Within optB88-vdW//r2SCAN+rVV10, tetrakis(dimethylamido)hafnium adsorbed on a full inhibitor layer of 1-octanethiol (bound by OctSH + OH* → C8H17S* + H2O; 4.2 per nm²), less one molecule per cell, on amorphous HfO2 with 6.7 OH per 100 Å² of surface (supercell area of 1.19 nm²) (remark: not checked against measurements; one patch of a glass that a learned potential made) is found to have an adsorption energy of the intact molecule, negative when bound of -1.07 eV.

Within r2SCAN+rVV10, tricarbonyl(cycloheptatriene)molybdenum adsorbed on a full inhibitor layer of butylphosphonic acid (bound by BuPO3H2 → PC4H10O3* + ½ H2; 5.4 per nm²), less one molecule per cell, on clean (110) facet of W (supercell area of 1.48 nm²) (remark: not checked against measurements; the reference layer relaxed to a lower form) is found to have an adsorption energy of the intact molecule, negative when bound of -0.86 eV.